First-principles data

Q: What does PBE+D3(BJ) give for a neutral Sb-on-Te antisite (next to 3 Bi) in BiSbTe3 [R3m] (35-atom cell)?
A: The mean outward shift of the defect site's first shell of neighbours is -0.125 Å and the largest shift of a host atom is 0.139 Å.

Q: What does GGA-PBEsol give for SnSiO₄ [I4₁md]?
A: The mean electron effective mass is 0.28 m_e.

Task: estimate the PBE+D3(BJ) result for an atomically thin sheet of 2H-WSSe [P6₃mc] (4 layers thick) (remark: doubtful).
Answer: electron affinity 3.32 eV

Q: What does GGA-PBEsol give for RhRu₂ [P3̄m1]?
A: The density of states within about 0.2 eV of the Fermi level is 1.057 states/eV per atom and the mean Fermi velocity is 5.189 10⁵ m/s.

Task: estimate the GGA-PBE result for HfZrCu(100) [I4mm] (7.9 Å thick layer) (remark: doubtful: it includes the strain energy of another functional's geometry).
Answer: surface energy 2.14 J/m2

Q: What does GGA-PBE give for TaWSi₄(100) [C2/m] (4.0 Å thick layer)?
A: The surface energy is 2.12 J/m2.

Task: estimate the PBEsol+D3(BJ) result for GaAlO₃(112̄0) [R3c] (7.3 Å thick layer) (remark: doubtful: it includes the strain energy of another functional's geometry).
Answer: surface energy 2.31 J/m2

Task: estimate the PET-MAD-S 1.6 (machine-learned potential) result for Mg₂Zn₂HF₇ [Cm].
Answer: transverse speed of sound in a polycrystal 3.287 km/s and elastic Debye temperature 492.1 K

Task: estimate the GGA-PBEsol result for the (110) surface of β-Y2Si2O7 [C2/m] (10.8 Å film).
Answer: ionization energy 6.31 eV

Task: estimate the r2SCAN+rVV10 result for L12 AlFe₃(111) (6.2 Å thick layer) (remark: doubtful).
Answer: spin polarisation near the Fermi level -57.55 %

Q: What does GGA-PBE give for nitrogen replacing oxygen (site 4 of 8) in HfZrTi₂O₈ [Pmm2] (substituted fraction x = 1/16)?
A: The lattice constant a is 3.898 Å, the lattice constant b is 3.963 Å, the lattice constant c is 10.24 Å, the mean distance from the doped site to its 3 nearest neighbours is 2.152 Å and the change in volume per atom is 0.967 %.

Q: What does DFT-LDA give for gallium replacing germanium (site 1 of 4) in CoPd₂NiGe₄ [Pm] (6.25% Ga-doped)?
A: The lattice constant a is 5.516 Å, the lattice constant b is 3.368 Å, the lattice constant c is 6.027 Å, the mean distance from the doped site to its 8 nearest neighbours is 2.564 Å and the change in volume per atom is -0.138 %.

Q: What does GGA-PBE give for WRuO₄ [Cmmm] (remark: without LO-TO splitting)?
A: The highest zone-center phonon frequency is 748 cm-1.

Task: estimate the GGA-PBE result for B2 PtAl(110) (19.7 Å thick layer).
Answer: mean distance to the nearest neighbour 2.637 Å, distance between the film's outermost nuclei 17.57 Å and shortest distance between two atoms 2.548 Å

Q: What does r2SCAN meta-GGA give for a neutral Al vacancy in wurtzite AlN [P63mc] (36-atom cell) (remark: doubtful)?
A: The largest spin moment on one atom is 0.470 μB.

Task: estimate the GGA-PBEsol result for a (0001) thin film of Al (thickness ≈ 7 Å, Co substituted for the outermost Al).
Answer: work function 4.81 eV

Q: What does r2SCAN meta-GGA give for neutral antisite carbon on the nitrogen sublattice in TaTiCN [P4/mmm] (periodic cell with 32 atoms)?
A: The density of states within about 0.4 eV of the Fermi level is 0.329 states/eV per atom.

Task: estimate the DFT-LDA result for B2 MgAg [Pm3̄m].
Answer: density of states within about 0.4 eV of the Fermi level 0.277 states/eV per atom

Task: estimate the rev-vdW-DF2 result for an atomically thin sheet of Janus PtSSe (5 layers thick) (remark: doubtful).
Answer: density of states within about 0.2 eV of the Fermi level 0.158 states/eV per atom

Q: What does GGA-PBE give for titanium replacing niobium in NbCo₃ [P6₃/mmc] (substituted fraction x = 1/6)?
A: The lattice constant a is 5.168 Å and the mean distance from the doped site to its 12 nearest neighbours is 2.579 Å.

Task: estimate the HSE06 hybrid DFT result for neutral antisite aluminum on the boron sublattice (site 3 of 4) in B₄AlNSb₄ [Cm] (periodic cell with 30 atoms).
Answer: calculated gap between filled and empty levels 0.165 eV

Q: What does GGA-PBE give for the (001) surface of pyrite-type NiS2 [Pa-3] (8.3 Å film)?
A: The work function is 4.68 eV.

Q: What does PBE+D3(BJ) give for PTeAsSe2 [Cm]?
A: The formation energy is -0.02 eV/atom.

Task: estimate the HSE06 hybrid DFT result for TaW₂ReSe₈ [Pmm2].
Answer: largest spin moment on one atom 0.318 μB

Task: estimate the PW91 result for a neutral missing nitrogen atom (next to 1 Ga and 3 In) in InGaN₂ [R3m] (vs. pure elements, 28 atoms/cell) (remark: doubtful: it includes the strain energy of another functional's geometry).
Answer: formation energy 1.03 eV

Q: What does GGA-PBE give for zinc replacing gallium in CaGaN [P4/nmm] (12.5% Zn-doped)?
A: The density of states within about 0.4 eV of the Fermi level is 0.147 states/eV per atom.

Task: estimate the r2SCAN meta-GGA result for selenium replacing phosphorus in BaMn₂P₂ [I4/mmm] (substituted fraction x = 1/10).
Answer: density of states within about 0.4 eV of the Fermi level 0.556 states/eV per atom, spin polarisation near the Fermi level -20.86 %, net spin moment of the cell 18.1 μB and largest spin moment on one atom 1.874 μB

Task: estimate the HSE06@PBE result for the (001) surface of Ge2Si [Cmcm] (6.6 Å film, hydrogen-capped).
Answer: calculated smallest direct gap 1.382 eV

Q: What does GGA-PBE give for NiPt [C2/m]?
A: The volume is 13.4 Å³/atom.

Q: What does DFT-LDA give for chalcopyrite AgAlTe₂(110) (13.2 Å thick layer)?
A: The ionization energy is 5.51 eV.

Q: What does GGA-PBE give for a neutral missing oxygen atom (site 4 of 4) in Lu₂TaNbO₈ [P2] (periodic cell with 24 atoms)?
A: The largest shift of a host atom is 0.209 Å.

Task: estimate the GGA-PBE result for an atomically thin sheet of In₄TeS₅.
Answer: calculated band gap 0.00 eV